First-principles data

According to r²SCAN, SnInAgS₄ (space group Imma) has an average on-site harmonic force constant for silver of 50 N/m, an average on-site harmonic force constant for indium of 122 N/m, an average on-site harmonic force constant for tin of 159 N/m and an average on-site harmonic force constant for sulfur of 124 N/m.
According to r²SCAN, alpha-titanium has an average on-site harmonic force constant for titanium of 112 N/m.
At the r2SCAN+rVV10 level, Mg4Te3S (space group Pmm2) shows an average on-site harmonic force constant for magnesium of 87 N/m, an average on-site harmonic force constant for tellurium of 99 N/m and an average on-site harmonic force constant for sulfur of 104 N/m.
According to r²SCAN, silver zirconium phosphate (space group R3̄c) has an average on-site harmonic force constant for silver of 31 N/m, an average on-site harmonic force constant for zirconium of 394 N/m, an average on-site harmonic force constant for phosphorus of 1008 N/m and an average on-site harmonic force constant for oxygen of 346 N/m.
According to r²SCAN, Ti₆C₂N (space group P4₂/mnm) has an average on-site harmonic force constant for titanium of 222 N/m, an average on-site harmonic force constant for carbon of 244 N/m and an average on-site harmonic force constant for nitrogen of 241 N/m.
According to r²SCAN, Ba₂TiO₆Te (space group R3) has an average on-site harmonic force constant for barium of 87 N/m, an average on-site harmonic force constant for titanium of 412 N/m, an average on-site harmonic force constant for tellurium of 389 N/m and an average on-site harmonic force constant for oxygen of 146 N/m.
According to r²SCAN, NaPrTiO4 (space group P4/nmm) has an average on-site harmonic force constant for sodium of 36 N/m, an average on-site harmonic force constant for praseodymium of 215 N/m, an average on-site harmonic force constant for titanium of 485 N/m and an average on-site harmonic force constant for oxygen of 189 N/m.
At the r2SCAN+U level, double perovskite MnNiTb₂O₆ shows an average on-site harmonic force constant for terbium of 225 N/m, an average on-site harmonic force constant for nickel of 222 N/m, an average on-site harmonic force constant for manganese of 469 N/m and an average on-site harmonic force constant for oxygen of 198 N/m.
At the r²SCAN level, ScK₂Si₄O₁₀F (space group I4/m) shows an average on-site harmonic force constant for potassium of 40 N/m, an average on-site harmonic force constant for scandium of 297 N/m, an average on-site harmonic force constant for silicon of 768 N/m, an average on-site harmonic force constant for oxygen of 356 N/m and an average on-site harmonic force constant for fluorine of 114 N/m.
According to r²SCAN, AuSb2 (space group Pa-3) has an average on-site harmonic force constant for gold of 109 N/m and an average on-site harmonic force constant for antimony of 107 N/m.
At the r²SCAN level, Mn₅C₂ (space group C2/c) shows an average on-site harmonic force constant for manganese of 181 N/m and an average on-site harmonic force constant for carbon of 160 N/m.
According to r²SCAN, Ti₆CN₂ (space group P4₂/mnm) has an average on-site harmonic force constant for titanium of 230 N/m, an average on-site harmonic force constant for carbon of 252 N/m and an average on-site harmonic force constant for nitrogen of 249 N/m.
According to r2SCAN+rVV10, SrCuBi (space group P63/mmc) has an average on-site harmonic force constant for strontium of 56 N/m, an average on-site harmonic force constant for copper of 61 N/m and an average on-site harmonic force constant for bismuth of 106 N/m.
At the r2SCAN+rVV10 level, Ba₂HI₂F (space group P4̄m2) shows an average on-site harmonic force constant for barium of 77 N/m, an average on-site harmonic force constant for hydrogen of 36 N/m, an average on-site harmonic force constant for iodine of 44 N/m and an average on-site harmonic force constant for fluorine of 51 N/m.
According to r2SCAN+U, MgNiPt2O6 (space group Cmmm) has an average on-site harmonic force constant for magnesium of 115 N/m, an average on-site harmonic force constant for nickel of 376 N/m, an average on-site harmonic force constant for platinum of 686 N/m and an average on-site harmonic force constant for oxygen of 291 N/m.
At the r²SCAN level, Na4Al3Si3O12 (space group P-43n) shows an average on-site harmonic force constant for sodium of 40 N/m, an average on-site harmonic force constant for aluminum of 481 N/m, an average on-site harmonic force constant for silicon of 764 N/m and an average on-site harmonic force constant for oxygen of 343 N/m.
At the r2SCAN+rVV10 level, RuCs₄O₄ (space group C2/m) shows an average on-site harmonic force constant for cesium of 48 N/m, an average on-site harmonic force constant for ruthenium of 386 N/m and an average on-site harmonic force constant for oxygen of 143 N/m.
At the r2SCAN+rVV10 level, MnCuCaTe₃ (space group P2₁/m) shows an average on-site harmonic force constant for calcium of 51 N/m, an average on-site harmonic force constant for copper of 60 N/m, an average on-site harmonic force constant for manganese of 70 N/m and an average on-site harmonic force constant for tellurium of 80 N/m.
According to r²SCAN, NdRbO₂ (space group R3̄m) has an average on-site harmonic force constant for rubidium of 45 N/m, an average on-site harmonic force constant for neodymium of 201 N/m and an average on-site harmonic force constant for oxygen of 107 N/m.
According to r²SCAN, BiCuYb (space group P6₃mc) has an average on-site harmonic force constant for ytterbium of 72 N/m, an average on-site harmonic force constant for copper of 50 N/m and an average on-site harmonic force constant for bismuth of 106 N/m.
At the r2SCAN+U+rVV10 level, Mn3PdO8 (space group R-3m) shows an average on-site harmonic force constant for manganese of 437 N/m, an average on-site harmonic force constant for palladium of 646 N/m and an average on-site harmonic force constant for oxygen of 249 N/m.
At the r²SCAN level, Ti₂S (space group Pnnm) shows an average on-site harmonic force constant for titanium of 176 N/m and an average on-site harmonic force constant for sulfur of 196 N/m.
At the r2SCAN+U level, IrCoF₆ (space group R3̄) shows an average on-site harmonic force constant for cobalt of 196 N/m, an average on-site harmonic force constant for iridium of 785 N/m and an average on-site harmonic force constant for fluorine of 156 N/m.
At the r2SCAN+rVV10 level, SiNF (space group Pmn21) shows an average on-site harmonic force constant for silicon of 664 N/m, an average on-site harmonic force constant for nitrogen of 491 N/m and an average on-site harmonic force constant for fluorine of 220 N/m.
At the r²SCAN level, Sr2LaPtO6 (space group P21/c) shows an average on-site harmonic force constant for strontium of 87 N/m, an average on-site harmonic force constant for lanthanum of 190 N/m, an average on-site harmonic force constant for platinum of 696 N/m and an average on-site harmonic force constant for oxygen of 148 N/m.
At the r2SCAN+U level, WNbCa₂O₆ (space group P2₁/c) shows an average on-site harmonic force constant for calcium of 113 N/m, an average on-site harmonic force constant for niobium of 461 N/m, an average on-site harmonic force constant for tungsten of 402 N/m and an average on-site harmonic force constant for oxygen of 190 N/m.
According to r2SCAN+rVV10, AgLaSrTe₂Se (space group Cmcm) has an average on-site harmonic force constant for silver of 53 N/m, an average on-site harmonic force constant for strontium of 44 N/m, an average on-site harmonic force constant for lanthanum of 103 N/m, an average on-site harmonic force constant for tellurium of 78 N/m and an average on-site harmonic force constant for selenium of 85 N/m.
According to r²SCAN, PtRb₂H₄ (space group P4₂/mnm) has an average on-site harmonic force constant for rubidium of 29 N/m, an average on-site harmonic force constant for platinum of 346 N/m and an average on-site harmonic force constant for hydrogen of 90 N/m.
According to r2SCAN+rVV10, GaGeAsSe (space group P3m1) has an average on-site harmonic force constant for gallium of 155 N/m, an average on-site harmonic force constant for germanium of 197 N/m, an average on-site harmonic force constant for arsenic of 157 N/m and an average on-site harmonic force constant for selenium of 129 N/m.
According to r2SCAN+rVV10, GeTeSe (space group Immm) has an average on-site harmonic force constant for germanium of 166 N/m, an average on-site harmonic force constant for tellurium of 96 N/m and an average on-site harmonic force constant for selenium of 94 N/m.
At the r²SCAN level, RuCu₂Ba₃O₉ (space group P3̄m1) shows an average on-site harmonic force constant for barium of 118 N/m, an average on-site harmonic force constant for copper of 170 N/m, an average on-site harmonic force constant for ruthenium of 461 N/m and an average on-site harmonic force constant for oxygen of 113 N/m.
According to r²SCAN, pavonite (Bi₃AgS₅) has an average on-site harmonic force constant for silver of 36 N/m, an average on-site harmonic force constant for bismuth of 93 N/m and an average on-site harmonic force constant for sulfur of 79 N/m.